Computed values

ScIn2 [Cmmm] was studied in r2SCAN meta-GGA, where its net magnetic moment μ equals 0.00 Bohr magnetons per atom. ScMgCuHg [F-43m] was studied in r2SCAN meta-GGA, where its net magnetic moment μ equals 0.00 Bohr magnetons per atom. Zr3FeSb5 [P-62m] was studied in r2SCAN meta-GGA, where its largest atomic magnetic moment equals 3.07 μB and its absolute value of the spin polarization at EF equals 31 %. EuSnS2 [Pmc21] was studied in r2SCAN+rVV10 (remark: the magnetic order is undecided), where its net magnetic moment μ equals 0.00 Bohr magnetons per atom. Within DFT (PBE), Zr2Ni2GaSb [P-4m2] is found to have a mean atomic volume of 18.3 Å³ per atom. Rb2Sr2Te2O9 [P-3m1] was studied in r2SCANh, where its calculated bandgap equals 1.33 eV. Within r2SCAN+rVV10, NdSbTe [P4/nmm] is found to have an enthalpy of formation of -1.38 eV per atom. CuGaSnSe4 [I-4] was studied in r2SCAN+rVV10, where its enthalpy of formation equals -0.50 eV per atom. SrCa2P2 [P-3m1] was studied in r2SCAN+rVV10, where its mass per unit volume equals 2.69 g cm⁻³, its E_hull (compound itself excluded from the hull) equals -39 meV atom⁻¹ and its cohesive energy Ec equals 4.04 eV per atom. KScBr4 [P2/c] was studied in r2SCAN meta-GGA, where its net magnetic moment μ equals 0.00 Bohr magnetons per atom. Within r2SCAN meta-GGA, ZrBeC [P63/mmc] is found to have an enthalpy of formation of -0.64 eV per atom. Within r2SCAN meta-GGA, Na3Os4O12 [R-3m] is found to have a calculated bandgap of 0.00 eV. Na6ZnSe4 [P63mc] was studied in r2SCAN+rVV10, where its net magnetic moment μ equals 0.00 Bohr magnetons per atom. Within r2SCAN meta-GGA, LiCaBN2 [P4/nmm] is found to have an enthalpy of formation of -1.18 eV per atom. orthorhombic LISe was studied in HSE06 hybrid DFT, where its calculated minimum direct band gap equals 2.64 eV, its mass per unit volume equals 4.38 g cm⁻³ and its E_hull (compound itself excluded from the hull) equals -83 meV atom⁻¹. As measured, LiInSe2 (Pna21) has a band gap of 2.86 eV and a density of 4.47 g/cm³ (orthorhombic). AgCdAs [F-43m] was studied in r2SCAN meta-GGA, where its mean atomic volume equals 22.0 Å³ per atom.